r2SCAN-D4/SMD//B3LYP-D4 run on Si–O scission by H3PO4(aq) + H3O⁺(aq) in borosilicate glass modeled as the Si(OH)3–OB(OH)2 cluster, explicit solvation by 3 extra waters, 1 molar etchant in preassociated form, associative channel (remark: this method missed its lab check) finished: largest free energy barrier at 25 °C measured from the reactants or any preceding minimum = 59.5 kJ mol⁻¹, log₁₀(k_TST/s⁻¹) per bond (25 °C, [preassociated etchant] = 1 M) = 2.4
HISS run on O vacancy near the interface of HfO2/SiO2 on Si(001) (model 2), 0.6 Å into amorphous SiO2 from interface 3 (second SiO2/HfO2 interface), site bonded to 1 Hf and 1 Si (remark: one site in one model; shallow levels aren't counted; a nearby site is lower; a lower state of another sort isn't counted) finished: stable charge state q for EF = EV (Si) = 2 e, stable charge q with the Fermi energy at the bottom of the Si conduction band = 0.00 e
r2SCAN on HSE06 geometries run on zinc-blende GaAs in F-43m, S on As's site next to a vacancy of Ga, charge 0, spin 1, about Cs symmetry, nucleus: Ga with 4 As at 2.44 to 2.47 Å, 2.44 Å from the atom with the most spin, mean of 2 alike (remark: the ground state is unsure) finished: site spin magnetisation (Voronoi-cell integration) = 0.010 electrons
harmonic transition-state theory on r2SCAN+rVV10//rev-vdW-DF2 run on bond scission CH3CH2I(a) → C2H5(a) + I(a) on Ru(0001) with an ethylbenzene adlayer of 1.3 molecules/nm², 1.59 nm² cell, PhEt: ethylbenzene (remark: the same calculation in rev-vdW-DF2 missed its lab check on clean surfaces' barriers) finished: log10 of the forward rate constant in s⁻¹ at 200 °C = 9.9, log10 of the forward rate constant in s⁻¹ at 300 °C = 10.5, log10 of the forward rate constant in s⁻¹ at 400 °C = 10.9, lg(k_rev/s⁻¹) at 300 °C, site-normalised, unit coverages = -4.3
r2SCAN with half a core hole run on amorphous indium gallium zinc oxide with an atomic ratio of In:Ga:Zn = 3:2:1, O atom (neighbours Ga at 1.84 Å (which has 4 O), Zn at 1.89 Å (5 O), In at 2.00 Å (5 O)), pristine structure from quench run 1, 1 eV line broadening, absolute energy scale set by the measured peak of ZnO (remark: not checked against measurements; a learned potential made the glass) finished: oxygen K-edge photoabsorption cross section at peak 1 of 3 = 1.14 Mb, O K-edge XAS peak cross-section (peak 2 of 3) = 0.57 Mb, O K-edge XANES peak cross-section (peak 3 of 3) = 0.49 Mb
r2SCAN+rVV10//rev-vdW-DF2 run on reaction Ni(iPr-dad)2* → Ni(iPr-dad)* + iPr-dad* on Al/Ni-terminated NiAl(110) precovered with 7.3 CH3 per nm², 1.64 nm² cell, iPr-dad: 1,4-diisopropyl-1,4-diazabutadiene (remark: the same calculation in rev-vdW-DF2 missed its lab check on clean surfaces' barriers) finished: energy barrier for the surface reaction from the adsorbed initial state = 1.77 eV, ETS − E(gas-phase reactant) = 0.98 eV
LAK on r2SCAN geometries run on Si_P-doped InAlP2 (P-4m2) at 1.56% site fraction, 3.4×10²⁰ Si/cm³, ordered alloy phase, periodic dopants in the neutral charge state, undoped r2SCAN lattice vectors, spin-orbit effects omitted (remark: not checked against measurements) finished: energy shift on doping of the lowest component of the split valence band maximum in the minority-spin channel = -0.072 eV, minority-spin spectral weight carried by the lowest level arising from the splitting of the valence band maximum (VBM) = 39 %, ΔE on doping, 2nd-lowest split VBM level (minority spin) = 0.074 eV, spectral weight of the second-lowest VBM-derived level (minority spin) = 43 %, doping-induced energy shift of the third-lowest VBM-derived level, minority spin = 0.631 eV, spectral weight fraction of the third-lowest component of the split valence band edge, minority spin = 10 %
ωB97M-V/SMD//B3LYP-D4 run on Zr-O bond-breaking step in the wet etch of ZrF3-OSi(OH)3 (cluster model of Zr silicate) by aqueous HF with H3O⁺, 3 more waters included explicitly, 1 mol dm⁻³ etchant with its components already associated, metal first takes up the new ligand (remark: this method missed its lab check; includes the metal's uptake of water; the metal may hold too few waters; forms with a further bridge, which can be much lower, were left out) finished: ΔGRC relative to isolated reactants (T = 25 °C) = -53.1 kJ mol⁻¹, Gibbs free energy of the first transition state (Zr-F bond formation) relative to the separated reactants at 25 °C = -26.3 kJ mol⁻¹, relative Gibbs energy of intermediate 1 (bond intact, new group other than H2O on the metal center, 25 °C, separated reactants = 0) = -27.6 kJ mol⁻¹, relative free energy of the bond-intact second intermediate bearing a new non-aqua ligand on the metal (25 °C, sum of isolated reactants set to zero) = -69.5 kJ mol⁻¹, ΔG(TS3, H transfer) vs. separated reactants at 25 °C = -62.3 kJ mol⁻¹, Gibbs free energy of the third intermediate (bond intact, new non-water ligand on the metal) relative to the separated reactants at 25 °C = -67.7 kJ mol⁻¹
PBEsol on r2SCAN geometries run on OH-bearing amorphous HfO2 with 6.7 OH per nm², one impact of a neutral 25 eV Ar atom, incidence along the surface normal, lateral distance 1.81 Å to the H atom 0.8 Å below the top and 1.95 Å to the O atom 1.2 Å below the top, slab temperature 0 K, at peak projectile force (remark: not checked against measurements; one trajectory, not a mean; a learned potential made the glass) finished: potential energy V (zero for the slab at rest with the projectile far away) = 12.51 eV
r2SCAN+rVV10 run on single F adatom on 4% biaxially tensile-strained freestanding monolayer 2H-MoS2 (remark: depends on the cell's size; such values missed their lab check) finished: (0/1-) CTL above the VBM = 0.90 eV, (0/1-) CTL below the CBM = -0.02 eV, defect level ε(0/-1) with respect to the vacuum level = -5.00 eV
r2SCAN+rVV10//rev-vdW-DF2 run on reaction Co(tmeda)Cl2* → Co(CH3N(CH3)CH2CHN(CH3)CH3)Cl2* + H* on Si-terminated CoSi2(111) precovered with 5.4 CH3 per nm², 1.49 nm² cell, tmeda: tetramethylethylenediamine (remark: the same calculation in rev-vdW-DF2 missed its lab check on clean surfaces' barriers; the surface itself rearranges; any barrier to entering the layer is left out; only an estimate, as no saddle converged) finished: ETS − E(gas-phase reactant) = -0.24 eV
harmonic transition-state theory on RPBE//rev-vdW-DF2 run on reaction Rh(MeCp)* + H* → Rh* + MeCpH* on Rh(100), MeCpH: 1-methylcyclopentadiene (remark: a ligand is bound by another atom than usual; an adsorbate's ring lies on the surface, and has nearly left its metal; the saddle is only one stage's, and another may be higher; the barrier may be far too high, as the path may not begin at the reactant's lowest pose; DFT didn't follow the whole path) finished: common logarithm of the rate constant of the forward reaction in s⁻¹ per site, at 200 °C and unit coverages = -1.0, common logarithm of the rate constant of the forward reaction in s⁻¹ per site, at 300 °C and unit coverages = 1.5, common logarithm of the rate constant of the forward reaction in s⁻¹ per site, at 400 °C and unit coverages = 3.2